Simulation summary

Task: estimate the r2SCAN+rVV10 result for antifluorite K2PtCl6.
Answer: mass density 3.58 g cm⁻³, E_hull (compound itself excluded from the hull) -145 meV atom⁻¹ and crystal binding energy relative to isolated atoms 3.28 eV per atom
When K2PtCl6 (Fm-3m) is measured, the density is 3.499 g/cm³.